{"compound": "alpha-cristobalite SiO2 (101) surface carrying 4.9 × 10¹⁴ single silanols/cm²", "system": "band of the B-O stretch of O bonded to B and Si (one mode per cell) at the reacting site after the step O-H* + BCl3 → O-BCl2* + HCl, 1.6 nm² supercell", "method": "r2SCAN+rVV10", "remark": "such values missed their lab check in r2SCAN+rVV10; the product may have lower forms", "harmonic wavenumber [cm-1]": 1370, "harmonic wavenumber with D in place of H [cm-1]": 1370}
{"compound": "hydroxylated α-Al2O3(1-102), with 4.1 terminal OH and 4.1 bridging OH per nm²", "system": "band of the antisymmetric Si-C stretch of CH3 bonded to Si (mixed with the rock of CH3 bonded to Si; one mode per cell) at the reacting site after the step O-H* + SiMe3(NMe2) → O-SiMe3* + HNMe2, 1.2 nm² cell", "method": "PBEsol", "remark": "such values missed their lab check in r2SCAN+rVV10; the product may have lower forms", "harmonic wavenumber [cm-1]": 668}
{"compound": "clean 2×1-reconstructed Ge(001) surface", "system": "band of the symmetric B-H stretch of BH2 bonded to two Ge (one mode per cell) at the reacting site after the step BH3(g) → BH2* + H* (at the two atoms of one dimer (bare Ge and bare Ge)), 2.6 nm² supercell", "method": "rev-vdW-DF2", "remark": "other bonds also changed, which the equation doesn't show; the product may have lower forms", "harmonic wavenumber [cm-1]": 2428}
{"compound": "orthorhombic HfO2", "space_group": "Pca21", "system": "C(O)-H(i) associate, charge +3, at a 3-fold site of O, C1 symmetry, local vibrational mode: the highest of 5, mainly a stretch of C-H", "method": "RPBE at r2SCAN's lattice", "harmonic wavenumber [cm-1]": 2957}
{"compound": "clean (0001) surface of ruthenium", "system": "band of the W-F stretch of F bonded to Ru and W (2 modes per cell) at the reacting site after the step WF4* → WF3* + F* (earlier: WF6 dissociates at its bond to F, then the fragment gives F to the face), 1.0 nm² supercell", "method": "PBEsol", "remark": "such values missed their lab check in r2SCAN+rVV10; the product may have lower forms", "harmonic wavenumber (intensity-weighted mean) [cm-1]": 503}
{"compound": "clean (110) surface of molybdenum", "system": "band of the C-H stretch of CH bonded to two C and two Mo (the higher in wavenumber of 2 such; one mode per cell) at the reacting site after the step aniline → NHPh* + H* (aniline dissociates at a bond to H), 1.1 nm² supercell", "method": "rev-vdW-DF2", "remark": "such values missed their lab check in r2SCAN+rVV10; the product may have lower forms", "harmonic wavenumber [cm-1]": 3045}
{"compound": "4H-SiC", "space_group": "P63mc", "system": "Sc(Si)-O(i) associate, 4H polytype, charge +1, C1 but nearly Cs symmetry, local vibrational mode: the 2nd highest of 2, mostly of atoms other than the defect's O", "method": "HSE06 at r2SCAN's lattice", "remark": "the ground state's spin is unsure; may lie within the host's longitudinal optical band", "harmonic wavenumber [cm-1]": 976}
{"compound": "otherwise clean Si(111)-2×2 with adatoms", "system": "band of the bend of GeH bonded to three Si (2 modes per cell) at the reacting site before the step Cl* + H* → HCl(g) (at an adatom and the nearest rest atom (Si-Cl and Ge-H)), 1.5 nm² supercell", "method": "r2SCAN+rVV10", "harmonic wavenumber (intensity-weighted mean) [cm-1]": 580, "harmonic wavenumber with D in place of H [cm-1]": 413}
{"compound": "B4 ZnO", "system": "Mg(Zn)-Li(i) associate, charge +1, Cs symmetry, local vibrational mode: the 3rd highest of 5, in a phonon gap", "method": "r2SCAN", "remark": "its lab check passed, but had no case like this", "harmonic wavenumber [cm-1]": 313, "harmonic wavenumber (²⁶Mg in place of ²⁴Mg at the defect's Mg) [cm-1]": 308}
{"compound": "wurtzite GaN", "space_group": "P63mc", "system": "B on Ga's site next to Ca on Ga's site, charge 0, Cs symmetry, local vibrational mode: the 3rd highest of 9, mostly of atoms other than the defect's B", "method": "HSE06 at r2SCAN's lattice", "harmonic wavenumber [cm-1]": 848}
{"compound": "bare Ir(111)", "system": "band of the Mo-Cl stretch of Cl bonded to Mo (one mode per cell) at the reacting site after the step MoO2Cl2 → MoOCl2* + O*, 1.0 nm² cell", "method": "r2SCAN+rVV10", "remark": "such values missed their lab check in r2SCAN+rVV10; the product may have lower forms", "harmonic wavenumber [cm-1]": 409}
{"compound": "β-Si3N4(10-10) with 4.5 NH2 and 4.5 NH per nm²", "system": "band of the C-H stretch of CH3 bonded to N (the lower in wavenumber of 2 such; 3 modes per cell) at the reacting site after the step N-H* + Hf(NMe2)4 → N-Hf(NMe2)3* + HNMe2, 1.3 nm² cell", "method": "PBEsol", "remark": "such values missed their lab check in r2SCAN+rVV10; the product may have lower forms", "harmonic wavenumber (intensity-weighted mean) [cm-1]": 2818}